DFT results

Compound & Case & Method & Remark & Result \\
\hline
isolated neutral Sb–Pt diatomic system & lowest electronic state found & scalar-relativistic r2SCAN & - & highest occupied molecular orbital energy at a separation of 0.9 Å -5.26 eV; highest occupied molecular orbital energy at a separation of 1 Å -5.61 eV; highest occupied molecular orbital energy at a separation of 1.1 Å -5.21 eV; highest occupied molecular orbital energy at a separation of 1.2 Å -4.47 eV; highest occupied molecular orbital energy at a separation of 1.3 Å -5.21 eV; highest occupied molecular orbital energy at a separation of 1.4 Å -4.71 eV \\
hydroxylated monoclinic HfO2(-111), with 2.3 terminal OH and 2.3 bridging OH per nm² & band of the skeletal bend at Mo bonded to five C and O (mixed with the skeletal bend at O bonded to C and Hf; skeletal bend at C bonded to Mo and O; the 3rd highest in wavenumber of 3 such; one mode per cell) at the reacting site after the step Mo(CO)6 → Mo(CO)5* + CO, 1.3 nm² cell & DFT-PBEsol & not checked against measurements; the product may have lower forms & infrared intensity I⊥ (per cell, field perpendicular to the surface plane) 6.4 km/mol \\
beta-Ga2O3 (C2/m) containing 1.6×10²¹ scandium atoms per cubic centimeter in place of 4.17% of its gallium atoms & periodic array of neutral dopants, site beside 6 O, at the undoped r2SCAN lattice, site symmetry m, no spin-orbit coupling & DFT-r2SCAN & not checked against measurements & M_rms·V_cell for dopant scattering of electrons (q = 0.67 Å⁻¹, states 1.21 eV from Ec) 44 eV Å³ \\
SiHCl3* ⟶ SiCl3* + H* at the Si-terminated (011) facet of RhSi (MnP structure type, lattice constants b < a < c) & - & harmonic transition-state theory on r2SCAN+rVV10//rev-vdW-DF2 & the same calculation in rev-vdW-DF2 missed its lab check on barriers & log10 of the forward rate coefficient in s⁻¹ at 200 °C 11.7; log10 of the forward rate coefficient in s⁻¹ at 300 °C 11.8; log10 of the forward rate coefficient in s⁻¹ at 400 °C 11.8; log10 of the reverse rate constant in s⁻¹ at 300 °C, per site at unit coverages 3.0; base-10 logarithm of the reactive sticking coefficient at 300 °C -0.1 \\
acetic acid adsorbed on TiN(111), with a full layer of NH in the places of the next N & coverage 1.08 per nm², intact & r2SCAN+rVV10 & an idealized termination & E_def,surf 0.14 eV; deformation energy of the adsorbate 0.04 eV; adsorbate-slab interaction energy, excluding deformation energies -0.75 eV; dispersion component of the adsorption energy from the nonlocal correlation functional -0.21 eV \\
surface reaction cyclo[C(CH2CH2)CHCHCHCHCH](ads) → cyclo[C(CHCH2)CHCHCHCHCH](ads) + H(ads) on Ru(10-15) & - & optB88-vdW//rev-vdW-DF2 & the same calculation in rev-vdW-DF2 missed its lab check & reaction barrier measured from the adsorbed reactant 0.50 eV \\
isolated Al atom on substrate-free 1T-PtS2 single layer with a cross-layer S vacancy pair on nearest-neighbour top and bottom sites & - & RPBE on r2SCAN+rVV10 geometries & not checked against measurements; the empty opening is metastable; leaving the opening costs more; a lower state that displaces an atom of the sheet isn't counted & energy barrier for passing through the monolayer from its lowest-energy site 1.49 eV \\
(2×1)-reconstructed Si0.5Ge0.5(100) surface with each dimer atom capped by a single hydrogen atom & reaction Si-H* + SiMe3(NMe2) → Si-SiMe3* + HNMe2 (ligand exchange on a hydrogen-ended surface), 1.22 nm² cell & r2SCAN+rVV10 & not checked against measurements; one random arrangement of the alloy & energy of adsorption before reaction, with negative values for bound states -0.45 eV; overall reaction energy, from separated reactants to separated products 0.09 eV; reaction energy excluding product desorption (separated reactants to adsorbed products) -0.22 eV; energy needed to release the adsorbed product into the gas phase 0.30 eV \\